crystal  system  functional  remark  ⁷¹Ga quadrupolar coupling constant C_Q [MHz]
amorphous In-Ga-Zn oxide (In:Ga:Zn = 3:2:1)  Ga atom (bonded to 4 O and 1 H; to 6 O without the defect; 1.77 Å from the defect) at an O vacancy holding one H (charge -1; as H on metal; the missing O was bonded to 1 In, 2 Ga and 1 Zn; nearest metals Ga at 1.8 Å, In at 1.9 Å, Ga at 2.3 Å, Zn at 2.3 Å and Ga at 3.5 Å)  HSE06 on r²SCAN geometries  such values missed their lab check; a learned potential made the glass; metals trap two of the electrons, and in HSE06 such forms are almost never as stable as charge +1; the sign means little, as η is near 1  -12.1
amorphous InGaZnO_x (In/Ga/Zn molar ratio 1/4/1)  Ga atom (bonded to 5 O at 1.90 to 1.98 Å), quenched, defect-free, sample ID 3  r²SCAN with semicore states  such values missed their lab check; a learned potential made the glass  16.8
amorphous In-Ga-Zn oxide (In:Ga:Zn = 1:2:1)  Ga atom (bonded to 6 O; 3.99 Å from the defect) at an O vacancy with one H 2.3 Å away (charge -1; as H on metal; the missing O was bonded to 1 In, 2 Ga and 1 Zn; the metals nearest to the vacant site are Ga at 1.6 Å, In at 1.7 Å, Ga at 2.5 Å, Zn at 2.6 Å and In at 3.7 Å)  LAK on r²SCAN geometries  such values missed their lab check; a learned potential made the glass; metals trap two of the electrons, and in HSE06 such forms are almost never as stable as charge +1  20.2
amorphous In-Ga oxide (In:Ga = 2:1)  Ga atom (bonded to 5 O at 1.85 to 2.18 Å), defect-free, quenched sample 5  r²SCAN with semicore states  such values missed their lab check; a learned potential made the glass  20.9
Ga-Zn-O in the amorphous phase (Ga:Zn at. ratio 5:1)  Ga atom (bonded to 5 O at 1.88 to 2.05 Å), quenched, defect-free, sample ID 7  r²SCAN with semicore states  such values missed their lab check; a learned potential made the glass  20.7
amorphous In-Ga oxide (In:Ga = 1:5)  Ga atom (bonded to 5 O at 1.84 to 2.09 Å), defect-free, quenched sample 4  r²SCAN with semicore states  such values missed their lab check; a learned potential made the glass  12.5
amorphous Ga₂O₃  Ga atom (bonded to 4 O at 1.84 to 1.96 Å), quenched, defect-free, sample ID 5  LAK on r²SCAN geometries  such values missed their lab check; a learned potential made the glass  16.4
Ga-Zn-O in the amorphous phase (Ga:Zn at. ratio 2:1)  Ga atom (bonded to 4 O; 2.35 Å from the defect) at an O vacancy holding two H (charge +2; as one H on metal and a hydroxyl; the missing O was bonded to 2 Ga and 1 Zn; nearest metals Ga at 1.7 Å, Zn at 2.0 Å, Ga at 2.5 Å, Zn at 2.9 Å and Ga at 3.1 Å)  LAK on r²SCAN geometries  such values missed their lab check; a learned potential made the glass; includes a lasting rearrangement of the glass  15.0